A C atom (in C4H10AlO2; bonded to 3 H and C; one of 2 alike) of the adsorbed product of the step O-AlMe(OiPr)* + H2O2 → O-Al(OMe)(OiPr)* + H2O (earlier: AlMe2(OiPr) monomer binds at O-H and loses Me as CH4) on hydroxylated α-Al2O3(0001) surface with 15.3 bridging OH groups per nm² (areal coverage of 0.73 per square nanometer) was studied in HSE06 ΔSCF on r2SCAN+rVV10 geometries (remark: its lab check passed, but had no case like this; the product may have lower forms), where its binding energy E_b of the carbon 1s level with respect to the vacuum level of the surface without adsorbates (calibrated to one measured line) equals 288.89 eV. CH3C* dissociation to CH2C* + H* on the Ti5Si3(0001) surface exposing both Si and Ti was studied in r2SCAN+rVV10//rev-vdW-DF2 (remark: not checked against measurements; run without spin, with rev-vdW-DF2's change with spin added; the program warned about an electronic state; an adsorbed atom has sunk below the surface), where its reaction energy relative to isolated adsorbed species, without coadsorbate interactions equals -0.98 eV. Within DD-PBE0, O-vacancy defect in an a-In-La-O film composition of In:La = 5:1 (atomic) (averaged over sites) (remark: a learned potential made the glass; not checked against measurements) is found to have a lowest vacancy hopping barrier for a single hop in the +2 charge state of 0.36 eV. Within ωB97X-D3(BJ), gaseous GeF4 is found to have a magnitude of the dipole moment of 0.00 D. Within rev-vdW-DF2, an ordered monolayer of the carboxylic acid C7H6O2 (R-COOH → RCOO* + ½ H2, R = phenyl) on bare RuAl(110) (3.19 molecules per nm², 2 per cell) (remark: this kind of calculation missed its lab check; r2SCAN+rVV10's magnetism here may be an artefact; such changes were mostly too negative; a carboxylate has bent over, and binds through its carbon too; a ring has leant over, and binds through its carbons) is found to have a change in work function after coating (Δφ) of -1.14 eV. Within HSE06 ΔSCF on r2SCAN+rVV10 geometries, an O atom (bonded to C; O-C 1.15 Å) of intact adsorbed Mo(CO)6 on clean (100) surface of MgO (areal coverage of 0.71 per square nanometer) (remark: its lab check passed, but had no case like this; a bond of the surface opens) is found to have a binding energy E_b of the oxygen 1s level with respect to the vacuum level of the surface without adsorbates (calibrated to one measured line) of 537.30 eV and an O 1s core-level shift with respect to the substrate line of 3.60 eV. Within G0W0@ωB97X-D3(BJ)//ωB97X-D3(BJ), gaseous GeCl2I2 (name: dichlorodiiodogermane) is found to have a vertical ionization energy from occupied level 7 (counted from the HOMO, degenerate levels as one) of 13.7 eV, a vertical ionization energy from occupied level 8 (counted from the HOMO, degenerate levels as one) of 14.3 eV and a vertical ionization energy from occupied level 9 (counted from the HOMO, degenerate levels as one) of 17.7 eV. Within r2SCAN+rVV10//rev-vdW-DF2, Ir(C2H4)2(O2C5H7) adsorbed on H-precovered Ir(211) at 5.5 H nm⁻² (1.82 nm² cell, acac: acetylacetonate) (remark: the same calculation in rev-vdW-DF2 missed its lab check on clean surfaces; it may split as it lands) is found to have a shift in adsorption energy vs. the clean surface (positive if weaker) of 1.30 eV.